First-principles data

[HSE] Pt5Ni4Cu [P4/mmm], (110) surface, 3.8 Å film (remark: doubtful: it includes the strain energy of another functional's geometry): surface energy γ = 1.96 J/m2
[SevenNet-l3i5 (machine-learned potential)] CoAsS [Pmn21], (010) surface, 18.1 Å film: surface energy γ = 1.67 J/m2
[PET-OMat-S (machine-learned potential)] In3GaPAs3 [No. 8], (010)-oriented surface, 8.4 Å thick film: surface energy γ = 0.47 J/m2
[HISS] Na2ThF6 [No. 150], (10-10)-oriented surface, 15.6 Å thick film (remark: doubtful: it includes the strain energy of another functional's geometry): surface energy γ = 0.26 J/m2
[HSE] RuNiCuAl2 [I4mm], (110) surface, 6.3 Å film (remark: doubtful: it includes the strain energy of another functional's geometry): surface energy γ = 2.01 J/m2
[MACE-MPA-0+D3(BJ) (machine-learned potential)] In2PAs [No. 26], (010)-oriented surface, 14.6 Å thick film: surface energy γ = 0.64 J/m2
[r²SCAN] LaNiAs2 [No. 129], (100)-oriented surface, 9.9 Å thick film: surface energy γ = 0.95 J/m2
[LDA] SrMgAg [No. 62], (100)-oriented surface, 7.7 Å thick film (remark: doubtful: it includes the strain energy of another functional's geometry): surface energy γ = 0.74 J/m2
[PET-OMat-S (machine-learned potential)] Cs2RbGaF6 [No. 225], (110)-oriented surface, 12.9 Å thick film: surface energy γ = 0.30 J/m2
[r²SCAN] InAlPAs [No. 25], (010)-oriented surface, 10.2 Å thick film: surface energy γ = 0.79 J/m2
[HISS] Zr3RhNi2Ga3 [P-62m], (10-10) surface, 12.0 Å film (remark: doubtful: it includes the strain energy of another functional's geometry): surface energy γ = 2.41 J/m2
[LDA] Zr3N2 [No. 160], (11-20)-oriented surface, 8.0 Å thick film (remark: doubtful: it includes the strain energy of another functional's geometry): surface energy γ = 2.48 J/m2
[HSE] HfTaVC2 [No. 160], (11-20)-oriented surface, 4.7 Å thick film (remark: doubtful: it includes the strain energy of another functional's geometry): surface energy γ = 3.18 J/m2
[PET-OMAD-S (machine-learned potential)] Sc2BiSe [No. 160], (11-20)-oriented surface, 5.8 Å thick film: surface energy γ = 0.96 J/m2
[r²SCAN] Ba6Mg2In [Fmmm], (100) surface, 9.1 Å film: surface energy γ = 0.38 J/m2
[BEEF-vdW] V3Mo8 [C2/m], (100) surface, 4.7 Å film (remark: doubtful: it includes the strain energy of another functional's geometry): surface energy γ = 3.09 J/m2